Calculated properties

Mg2HfSnO6 (space group R3) / r2SCAN meta-GGA / ε_inf 3.75 / vibrational part of the static dielectric constant 9.46 / refractive index n 1.94 / linear birefringence 0.019 / electronic zero-frequency reflectivity R(0) 0.102 / electronic contribution to the polarizability 12.8 Å³ per formula unit
K2Co(HPO3)2·2H2O (space group C2/m) / HSE06 hybrid DFT / ε_inf 2.39 / refractive index n 1.55 / linear birefringence 0.069 / electronic zero-frequency reflectivity R(0) 0.046 / electronic contribution to the polarizability 16.7 Å³ per formula unit
SnK8Sb4 (space group Fd-3m, cubic) / r²SCAN and r²SCAN+rVV10 / ε_inf 6.12 / vibrational part of the static dielectric constant 2.71 / refractive index n 2.47 / linear birefringence 0.000 / electronic zero-frequency reflectivity R(0) 0.180 / electronic contribution to the polarizability 80.3 Å³ per formula unit
CuBiP2Se6 (space group R-3, rhombohedral) / r²SCAN and r²SCAN+rVV10 / ε_inf 9.28 / vibrational part of the static dielectric constant 5.75 / refractive index n 3.05 / linear birefringence 0.799 / electronic zero-frequency reflectivity R(0) 0.256 / electronic contribution to the polarizability 44.2 Å³ per formula unit
Ba2ZnMoO6 (space group Fm-3m) / r2SCAN meta-GGA / ε_inf 4.93 / vibrational part of the static dielectric constant 33.6 / refractive index n 2.22 / linear birefringence 0.000 / electronic zero-frequency reflectivity R(0) 0.143 / electronic contribution to the polarizability 18.1 Å³ per formula unit
Ga2Sr3O6 (space group I4/mmm, tetragonal) / HSE06 hybrid DFT / ε_inf 3.57 / refractive index n 1.89 / linear birefringence 0.062 / electronic zero-frequency reflectivity R(0) 0.095 / electronic contribution to the polarizability 16.5 Å³ per formula unit
Ga2S3 (space group R-3m, rhombohedral) / r²SCAN and r²SCAN+rVV10 (remark: has imaginary modes) / ε_inf 8.37 / refractive index n 2.89 / linear birefringence 0.366 / electronic zero-frequency reflectivity R(0) 0.237 / electronic contribution to the polarizability 16.0 Å³ per formula unit / highest LO frequency of the IR-active modes 351 cm-1 [experiment: Ga2S3 (β, monoclinic, Cc): size of the birefringence 0.0239 (single crystal); Ga2S3 (γ, F-43m): electronic permittivity 5.8 (298 K, infrared reflectivity), zone-centre LO phonon 10.8 THz (298 K, infrared reflectivity)]
M'-type TaTbO4 / HSE06 hybrid DFT / ε_inf 4.11 / refractive index n 2.03 / linear birefringence 0.091 / electronic zero-frequency reflectivity R(0) 0.115 / electronic contribution to the polarizability 9.01 Å³ per formula unit
Ti3Ni4Bi4 (space group I-42m) / r2SCAN meta-GGA / ε_inf 23.2 / vibrational part of the static dielectric constant 5.70 / refractive index n 4.82 / linear birefringence 0.080 / electronic zero-frequency reflectivity R(0) 0.431 / electronic contribution to the polarizability 45.3 Å³ per formula unit
Nb3NaO8 (space group Ibam, orthorhombic) / r2SCAN meta-GGA / ε_inf 5.69 / vibrational part of the static dielectric constant 38.4 / refractive index n 2.39 / linear birefringence 0.038 / electronic zero-frequency reflectivity R(0) 0.167 / electronic contribution to the polarizability 19.5 Å³ per formula unit
Ca2P2O7 (space group C2/m, monoclinic) / HSE06 hybrid DFT / ε_inf 2.56 / refractive index n 1.60 / linear birefringence 0.027 / electronic zero-frequency reflectivity R(0) 0.053 / electronic contribution to the polarizability 11.7 Å³ per formula unit [experiment: Ca2P2O7 (phase not stated): refractive index 1.585 (at 589 nm)]
CHKN2 (space group P2_12_12_1, orthorhombic) / HSE06 hybrid DFT / ε_inf 2.50 / refractive index n 1.58 / linear birefringence 0.021 / electronic zero-frequency reflectivity R(0) 0.050 / electronic contribution to the polarizability 5.52 Å³ per formula unit
BaSi2O5 (space group Pnma) / HSE06 hybrid DFT / ε_inf 2.50 / refractive index n 1.58 / linear birefringence 0.027 / electronic zero-frequency reflectivity R(0) 0.051 / electronic contribution to the polarizability 10.1 Å³ per formula unit [experiment: refractive index 1.617 (sanbornite (β, orthorhombic), at 589 nm, single value for biaxial crystal)]
Nb2Co2AlSb (space group I-42d) / HSE06 hybrid DFT / ε_inf 20.7 / refractive index n 4.55 / linear birefringence 0.003 / electronic zero-frequency reflectivity R(0) 0.409 / electronic contribution to the polarizability 20.5 Å³ per formula unit
La2GeWO8 (space group I-4, tetragonal) / r2SCAN meta-GGA / ε_inf 4.14 / vibrational part of the static dielectric constant 12.6 / refractive index n 2.04 / linear birefringence 0.034 / electronic zero-frequency reflectivity R(0) 0.116 / electronic contribution to the polarizability 20.0 Å³ per formula unit
Ta3LiO8 (space group C2/c, monoclinic) / r2SCAN meta-GGA / ε_inf 4.72 / vibrational part of the static dielectric constant 21.9 / refractive index n 2.17 / linear birefringence 0.117 / electronic zero-frequency reflectivity R(0) 0.137 / electronic contribution to the polarizability 18.2 Å³ per formula unit
SnSb2Te4 (space group R-3m, rhombohedral) / r²SCAN and r²SCAN+rVV10 / ε_inf 41.1 / vibrational part of the static dielectric constant 244 / refractive index n 6.41 / linear birefringence 1.352 / electronic zero-frequency reflectivity R(0) 0.533 / electronic contribution to the polarizability 50.5 Å³ per formula unit
MnCa4F10 (space group R-3m, rhombohedral) / r²SCAN+U and HSE06 / ε_inf 2.18 / vibrational part of the static dielectric constant 6.52 / refractive index n 1.47 / linear birefringence 0.002 / electronic zero-frequency reflectivity R(0) 0.037 / electronic contribution to the polarizability 13.1 Å³ per formula unit
Zn3MgO4 (space group Pmn2_1, orthorhombic) / HSE06 hybrid DFT / ε_inf 3.45 / refractive index n 1.86 / linear birefringence 0.016 / electronic zero-frequency reflectivity R(0) 0.090 / electronic contribution to the polarizability 10.1 Å³ per formula unit
MgMn5O7F (space group R3m) / HSE06 hybrid DFT / ε_inf 4.31 / refractive index n 2.08 / linear birefringence 0.109 / electronic zero-frequency reflectivity R(0) 0.122 / electronic contribution to the polarizability 20.0 Å³ per formula unit
CsPO2F2 (space group Pnma, orthorhombic) / r2SCAN meta-GGA / ε_inf 2.09 / vibrational part of the static dielectric constant 2.43 / refractive index n 1.45 / linear birefringence 0.045 / electronic zero-frequency reflectivity R(0) 0.033 / electronic contribution to the polarizability 7.32 Å³ per formula unit
NiZnLa2O6 (space group R-3, rhombohedral) / HSE06 hybrid DFT / ε_inf 6.53 / refractive index n 2.56 / linear birefringence 0.028 / electronic zero-frequency reflectivity R(0) 0.192 / electronic contribution to the polarizability 17.8 Å³ per formula unit
TlDyTe2 (space group R-3m) / HSE06 hybrid DFT / ε_inf 8.72 / refractive index n 2.95 / linear birefringence 0.099 / electronic zero-frequency reflectivity R(0) 0.244 / electronic contribution to the polarizability 23.3 Å³ per formula unit
MgCdSe2 (space group Pmc21) / HSE06 hybrid DFT / ε_inf 4.98 / refractive index n 2.23 / linear birefringence 0.028 / electronic zero-frequency reflectivity R(0) 0.145 / electronic contribution to the polarizability 14.8 Å³ per formula unit